Simulation summary

Q: What does HSE06-D3(BJ)//r2SCAN+rVV10 give for the ligand transfer F* + BCl3 → Cl* + BFCl2, which hands Cl to a top Al atom (originally bonded to 3 N and 3 F) on AlN(0001) with 0.75 ML F (relative to top-layer Al) (surface area of 1.33 nm² per cell) (remark: not checked against measurements; the polar slab has an unscreened field)?
A: The E_ads before reaction (negative = bound) is -2.37 eV, the net reaction energy including product desorption, relative to the separated reactants is -0.72 eV, the reaction energy before product desorption, relative to the separated reactants is -2.51 eV and the desorption energy of the volatile product is 1.78 eV.

Task: estimate the DD-r2SCAN result for an O_{C}-Ti_{Si} pair in 4H-SiC (most stable configuration of each charge state) (remark: the spin is unsure; not checked against measurements).
Answer: relaxation volume ΔV_rel of the 0 charge state 6.0 Å^3, slope of the defect formation energy versus biaxial strain in the (001) plane (tensile positive) for charge state 0 -108 meV/%, dE_f/dε for uniaxial stress ∥ [100] (ε > 0 in tension, q = 0, min. over orientations) -70 meV/% and rate of change of the formation energy with uniaxial-stress tensile strain along [100], q = 0, highest value over orientations 10 meV/%

Q: What does HSE06 on r2SCAN geometries give for an O atom (bonded to 4 In; 3.38 Å from the defect) at an O vacancy (charge +2; the missing O was bonded to 3 In; nearest metals In at 2.2 Å, In at 2.4 Å, In at 2.6 Å, In at 3.0 Å and In at 3.4 Å) in amorphous In2O3 (remark: such values missed their lab check; a learned potential made the glass)?
A: The nuclear quadrupole coupling constant C_Q of ¹⁷O is 1.81 MHz.

Task: estimate the PBE0-D3(BJ) on r2SCAN+rVV10 geometries result for the reaction Ge-O + NH3 → Ge-NH2 + H-O of one molecule with one Ge-O bond in amorphous phase of GeO₂ (at a representative 1.76 Å bond whose attacked Ge binds O at 1.74, 1.75, 1.76 and 1.77 Å and whose leaving O binds 2 Ge at 126° to the bond) (remark: a learned potential made the glass; the attacked bond doesn't fully break).
Answer: computed Γ-point band gap of the product supercell 5.65 eV